DFT results

At the r2SCAN level, ZnPbSn2P3Sb (P1) (-1% biaxial strain in the (100) plane) shows an energy relative to the unstrained cell of 0.791 meV/atom and a mean in-plane stress, positive in tension of -0.464 GPa.
According to MACE-MPA-0+D3(BJ) (machine-learned potential), scheelite-type YVO4 (-2% biaxial strain in the (100) plane) has an energy relative to the unstrained cell of 6.160 meV/atom and a mean in-plane stress, positive in tension of -4.025 GPa.
At the PBEsol level, BaCaNi (P21/m) (-1% uniaxial strain along [100]) shows an energy relative to the unstrained cell of 0.197 meV/atom and a uniaxial stress, positive in tension of -0.199 GPa.
According to PBEsol, GeSe2 (I-42d) (+3% biaxial strain in the (110) plane) has an energy relative to the unstrained cell of 5.326 meV/atom and a mean in-plane stress, positive in tension of 1.052 GPa.
According to PET-OMAD-S (machine-learned potential), InGaAl2N4 (R3m) (-3.6% biaxial strain in the (0001) plane, other dimensions held) has an energy relative to the unstrained cell of 43.09 meV/atom and a mean in-plane stress, positive in tension of -17.42 GPa.
At the SevenNet-l3i5 (machine-learned potential) level, LaSc4 (I4/mmm) (+2.4% uniaxial strain along [001], other dimensions held) shows an energy relative to the unstrained cell of 3.465 meV/atom and a uniaxial stress, positive in tension of 1.708 GPa.
According to PET-MAD-S 1.6 (machine-learned potential), Cu2Al3 (P-3m1) (-1% uniaxial strain along [11-20]) has an energy relative to the unstrained cell of 0.686 meV/atom and a uniaxial stress, positive in tension of -1.415 GPa.
At the HSE06+D3(BJ) level, orthorhombic CuTe (+4.5% biaxial strain in the (001) plane) (remark: doubtful) shows an energy relative to the unstrained cell of 26.97 meV/atom.
At the PET-OMat-S (machine-learned potential) level, Ni2Ge (P63/mmc) (-1% biaxial strain in the (11-20) plane) shows an energy relative to the unstrained cell of 1.626 meV/atom and a mean in-plane stress, positive in tension of -2.279 GPa.
At the PBEsol level, AgCd2GaTe4 (I-42m) (-0.5% biaxial strain in the (001) plane) shows an energy relative to the unstrained cell of 0.226 meV/atom and a mean in-plane stress, positive in tension of -0.229 GPa.
According to r2SCAN, InAlN2 (R3m) (+3% biaxial strain in the (10-10) plane, other dimensions held) has an energy relative to the unstrained cell of 27.95 meV/atom and a mean in-plane stress, positive in tension of 11.01 GPa.
At the MACE-MPA-0 (machine-learned potential) level, Sc2FeRuIn2 (Amm2) (+3.6% uniaxial strain along [100]) shows an energy relative to the unstrained cell of 9.895 meV/atom and a uniaxial stress, positive in tension of 4.828 GPa.
At the SevenNet-l3i5 (machine-learned potential) level, LaLuAg2Cu2Zn6 (Imm2) (+1.6% biaxial strain in the (010) plane, other dimensions held) shows an energy relative to the unstrained cell of 4.717 meV/atom and a mean in-plane stress, positive in tension of 2.539 GPa.
According to SevenNet-0 (machine-learned potential), NaRhS2 (P-3m1) (-1% uniaxial strain along [11-20]) has an energy relative to the unstrained cell of 0.393 meV/atom and a uniaxial stress, positive in tension of -0.677 GPa.
According to r2SCAN, 2H-AlN (-1% uniaxial strain along [0001]) has an energy relative to the unstrained cell of 1.186 meV/atom and a uniaxial stress, positive in tension of -3.390 GPa.
At the r2SCAN level, ZnO (I4cm) (-1.5% biaxial strain in the (110) plane) shows an energy relative to the unstrained cell of 4.521 meV/atom and a mean in-plane stress, positive in tension of -3.598 GPa.
According to r²SCAN+D3(BJ), SrCaBi4O8 (Cm) (+1.2% biaxial strain in the (100) plane) has an energy relative to the unstrained cell of 1.473 meV/atom and a mean in-plane stress, positive in tension of 1.116 GPa.
According to optB88-vdW, NiSn4 (I4/mmm) (-1.2% biaxial strain in the (001) plane) (remark: doubtful) has an energy relative to the unstrained cell of 3.060 meV/atom.
At the r²SCAN+rVV10 level, RbK2ReO4 (I-4) (+1.6% biaxial strain in the (001) plane, other dimensions held) shows an energy relative to the unstrained cell of 3.450 meV/atom and a mean in-plane stress, positive in tension of 1.775 GPa.
According to PBEsol, LiNbO3-type ZnSnO3 (+2.25% uniaxial strain along [0001]) has an energy relative to the unstrained cell of 3.280 meV/atom and a uniaxial stress, positive in tension of 4.184 GPa.
At the TM level, Al5As3Sb2 (Imm2) (+3% biaxial strain in the (001) plane, other dimensions held) shows an energy relative to the unstrained cell of 19.93 meV/atom and a mean in-plane stress, positive in tension of 4.007 GPa.
According to PBEsol, PbSnSeS (Pmm2) (+3% biaxial strain in the (100) plane) has an energy relative to the unstrained cell of 12.98 meV/atom and a mean in-plane stress, positive in tension of 2.495 GPa.
At the PBEsol level, half-Heusler ZrPdSn (+2% biaxial strain in the (111) plane) shows an energy relative to the unstrained cell of 11.81 meV/atom and a mean in-plane stress, positive in tension of 4.542 GPa.
According to r2SCAN, zinc-blende AlAs (F-43m) (-2% biaxial strain in the (111) plane) has an energy relative to the unstrained cell of 10.23 meV/atom and a mean in-plane stress, positive in tension of -3.683 GPa.
According to PET-OMat-S (machine-learned potential), MgIrGa (I4mm) (+2% biaxial strain in the (001) plane) has an energy relative to the unstrained cell of 4.771 meV/atom and a mean in-plane stress, positive in tension of 2.483 GPa.
At the r²SCAN+D3(BJ) level, Cd4SnGeO8 (C2/m) (+1.5% biaxial strain in the (010) plane) shows an energy relative to the unstrained cell of 3.808 meV/atom and a mean in-plane stress, positive in tension of 3.103 GPa.
At the rev-vdW-DF2 level, 2H-WS2 (P63/mmc) (-1.5% uniaxial strain along [1-100]) shows an energy relative to the unstrained cell of 3.093 meV/atom and a uniaxial stress, positive in tension of -3.582 GPa.
At the r2SCAN level, YBi3O4Se2 (Amm2) (-0.5% biaxial strain in the (001) plane) shows an energy relative to the unstrained cell of 0.573 meV/atom and a mean in-plane stress, positive in tension of -1.067 GPa.
According to optB88-vdW, Ga2TeSe (R3m) (+1.5% biaxial strain in the (0001) plane) has an energy relative to the unstrained cell of 3.015 meV/atom and a mean in-plane stress, positive in tension of 1.144 GPa.
At the r²SCAN+D3(BJ)-ATM level, CdSnPAs (I212121) (+2% biaxial strain in the (100) plane, other dimensions held) shows an energy relative to the unstrained cell of 8.689 meV/atom and a mean in-plane stress, positive in tension of 2.509 GPa.
According to rev-vdW-DF2, gray Se (-3% biaxial strain in the (10-10) plane, other dimensions held) has an energy relative to the unstrained cell of 14.48 meV/atom and a mean in-plane stress, positive in tension of -3.195 GPa.
At the PBEsol level, RuGa2 (Fddd) (+2.25% biaxial strain in the (001) plane) shows an energy relative to the unstrained cell of 11.58 meV/atom and a mean in-plane stress, positive in tension of 6.082 GPa.